Computed values

BiN₂O₈Tl [P222₁] by r2SCAN+rVV10 => formation energy -0.65 eV atom⁻¹